{"compound": "fluorinated monoclinic HfO2(-111) surface (18.3 F/nm²)", "system": "surface O atom (bonded to 3 Hf; 3.1 Å below the adsorbate-free surface's top heavy atom) beside intact adsorbed Si(OEt)4, coverage 0.76 per nm²", "method": "r2SCAN ΔSCF on r2SCAN+rVV10 geometries", "remark": "its lab check passed, but had no case like this; the surface is metastable, as it has a lower form; a bond of the surface opens", "BE(O 1s) relative to E_vac of the surface prior to adsorption (single-line experimental calibration) [eV]": 537.79, "ΔBE(O 1s) vs. the substrate peak [eV]": -0.04, "O 1s BE shift from the substrate line (initial-state part only) [eV]": -0.05, "ΔBE_final(O 1s) vs. substrate peak [eV]": 0.01}
{"compound": "OH-terminated α-cristobalite SiO2(101) bearing 4.9 single Si–OH groups per square nanometer", "system": "C atom (in C5H14OSbSiTe; bonded to 3 H and C) of the adsorbed product of the step O-Sb(OEt)2* + Te(SiMe3)2 → O-Sb(OEt)(Te(SiMe3))* + SiMe3(OEt) (earlier: Sb(OEt)3 binds at O-H and loses OEt as EtOH), coverage 0.61 per nm²", "method": "r2SCAN+rVV10", "remark": "the product may have lower forms", "C-H bond distance [angstrom]": 1.09, "bond length d(C-C) [angstrom]": 1.51, "height relative to the topmost heavy atom of the surface before adsorption [angstrom]": 1.5}
{"compound": "wurtzite GaN", "space_group": "P63mc", "system": "Zn on Ga's site next to interstitial F, charge -1, Cs symmetry, local vibrational mode: the 5th highest of 6, in a phonon gap", "method": "r2SCAN", "remark": "its lab check passed, but had no case like this", "harmonic wavenumber shift Δν for ¹⁵N-for-¹⁴N substitution at one nitrogen atom 2.20 Å from the defect's fluorine [cm^-1]": -8.7}
{"compound": "hydroxyl-covered monoclinic ZrO2(-111) with a bridging OH density of 4.5 × 10¹⁴ cm⁻²", "system": "surface O atom (bonded to H and Zr; accepting an H bond from N; 0.4 Å above the adsorbate-free surface's top heavy atom) beside intact adsorbed BuNH2, coverage 0.75 per nm²", "method": "r2SCAN ΔSCF on r2SCAN+rVV10 geometries", "remark": "its lab check passed, but had no case like this; a bond of the surface opens", "BE(O 1s) relative to E_vac of the surface prior to adsorption (single-line experimental calibration) [eV]": 535.56, "ΔBE(O 1s) vs. the substrate peak [eV]": 0.90, "O 1s BE shift from the substrate line (initial-state part only) [eV]": -0.16, "ΔBE_final(O 1s) vs. substrate peak [eV]": 1.06}
{"compound": "reaction SiH4* + Cl* → SiH3* + HCl* on Si-terminated NiSi2(111) precovered with 9.5 Cl per nm²", "system": "1.15 nm² cell", "method": "r2SCAN+rVV10//rev-vdW-DF2", "remark": "the same calculation in rev-vdW-DF2 missed its lab check on clean surfaces' barriers; the surface itself rearranges; the layer rearranges into a higher form than its reference, and a lower one may exist; the barrier may be too high, as the path starts above the reactants' lowest state", "reverse activation barrier from the separately adsorbed products [eV]": 2.41}
{"compound": "near-interface C dangling bond (three C–Si back bonds) in model 2 of polar-face 4H-SiC/SiO2 after H addition", "system": "0.9 Å into the 4H-SiC from interface 2, the C face, (000-1), of 4H-SiC against SiO2", "method": "r2SCAN", "remark": "one site in one model; this method missed its lab check", "C-H bond distance, charge state 0 [angstrom]": 1.095, "harmonic C-H stretch wavenumber, charge state 0 [cm^-1]": 3058, "anharmonic carbon-hydrogen stretching wavenumber, charge 0 [cm^-1]": 2944, "harmonic C–D stretching frequency, charge state 0 [cm^-1]": 2246, "C-D local vibrational mode (LVM) frequency with anharmonic correction, charge state 0 [cm^-1]": 2183}
{"compound": "amorphous In-Zn-O with In:Zn = 2:1", "system": "O atom (of a hydroxyl; neighbours In at 2.13 Å (which has 6 O), In at 2.16 Å (6 O); H at 0.992 Å; 0.99 Å from the defect) at interstitial H (charge +1; as a hydroxyl; nearest metals In at 2.6 Å, In at 2.7 Å, In at 3.0 Å, In at 3.1 Å and In at 3.1 Å)", "method": "HSE06 ΔSCF on r2SCAN geometries", "remark": "a learned potential made the glass; includes a lasting rearrangement of the glass; without the cell's charged background, about 0.2 eV higher per unit of positive charge", "ΔBE(O 1s) relative to the O mean in the defect-free film [eV]": 0.89}
{"compound": "AlN (wurtzite), Ca content 8.33% and Zr content 8.33% of cation sites", "system": "(0001) film at -2% biaxial strain, one quasi-random Al40Ca4Zr4N48 cell, lowest unconstrained path found for polarization reversal in 48 formula units", "method": "r2SCAN+rVV10", "volume per cation site (TS) [Å^3]": 22.22, "(c/a)_TS": 1.654, "theoretical bandgap (at the transition state) [eV]": 2.9}
{"compound": "bare ruthenium (0001) substrate", "system": "band of the in-plane vibration of H bonded to three Ru (mixed with the bend of CH bonded to two C and Ru; the lower in wavenumber of 2 such; 2 modes per cell) at the reacting site before the step C5H5* + H* → CpH (earlier: CpH dissociates at a bond to H), 1.0 nm² cell", "method": "PBEsol", "remark": "not checked against measurements", "IR band intensity per simulation cell (electric field along the surface normal) [km/mol]": 0.0}
{"compound": "gaseous S(NH2)2", "system": "name: diamidosulfur", "method": "binary-encounter-Bethe (BEB) theory on Hartree-Fock orbitals with an ωB97M-V threshold", "remark": "this method missed its lab check", "maximum total electron-impact ionization cross section [Å²]": 8.62}
{"compound": "Ti2N", "space_group": "P4_2/mnm, no. 136", "system": "added Ge atom, having taken the site of one N, which it pushed off", "method": "r2SCAN", "magnetic moment on the Ge atom [Bohr magnetons]": 0, "trace of the relaxation volume tensor [Å^3]": 21.4, "closest Ge-Ti contact [angstrom]": 2.29}
{"compound": "bare W(110) slab", "system": "C atom (bonded to H and 2 C, and to W of the surface; one of 2 alike) of intact adsorbed benzotriazole, coverage 0.88 per nm²", "method": "PBEsol ΔSCF on r2SCAN+rVV10 geometries", "remark": "its lab check passed, but had no case like this", "C 1s core-level binding energy (CLBE, Fermi-level reference, aligned to one measured peak) [eV]": 284.17}
{"compound": "bare Si0.5Ge0.5(100) in the p(2×2) buckled-dimer reconstruction", "system": "F atom (bonded to Si of the surface) of reacted SiF4 (split into F3Si (on Ge) and F (on Si)), coverage 0.82 per nm²", "method": "HSE06 ΔSCF on r2SCAN+rVV10 geometries", "remark": "its lab check passed, but had no case like this; one random arrangement of the alloy; other products may be lower", "BE(F 1s) relative to E_vac of the surface prior to adsorption (single-line experimental calibration) [eV]": 690.25}
{"compound": "β-Ga2O3 (C2/m) with V on 1.67% of the Ga sites (6.3×10²⁰ cm⁻³)", "system": "periodic array of neutral dopants, site beside 6 O, at the undoped r2SCAN lattice, no spin-orbit coupling", "method": "TASK on r2SCAN geometries", "remark": "not checked against measurements", "theoretical impurity-band centre of the third-lowest majority-spin in-gap band, measured from the valence-band maximum [eV]": 3.47, "theoretical bottom of the third-lowest majority-spin impurity band in the gap (above the valence band edge) [eV]": 3.47, "theoretical top of the third-lowest majority-spin impurity band in the gap (above the valence band edge) [eV]": 3.47, "occupation of the third-lowest majority-spin in-gap impurity band [%]": 0.0, "share on V of the third-lowest majority-spin impurity band in the gap [%]": 89, "share on V's neighbors of the third-lowest majority-spin impurity band in the gap [%]": 8}
{"compound": "4H-SiC", "space_group": "P63mc", "system": "O on C's site next to Si on C's site, 4H polytype, charge +1, spin 1/2, on the hexagonal site of C and the quasi-cubic site of C, about Cs symmetry, nucleus: Si with 4 Si at 2.15 to 2.20 Å, part of the defect, 3.12 Å from the atom with the most spin", "method": "PBEsol on HSE06 geometries", "remark": "this charge is never the stable one; the isotropic part lacks core polarization", "A_iso(²⁹Si) [MHz]": 2.95, "²⁹Si anisotropic hyperfine parameter b (with A∥ = a + 2b) [MHz]": -0.66}
{"compound": "Ti(C6H6)2 coadsorbed with a pre-existing N(CH3)2 adlayer (3.9 per nm²) on Si-terminated C54-TiSi2(111)", "system": "1.82 nm² cell", "method": "optB88-vdW//rev-vdW-DF2", "remark": "the same calculation in rev-vdW-DF2 missed its lab check on clean surfaces", "energy of adsorption (negative = exothermic) [eV]": -0.72}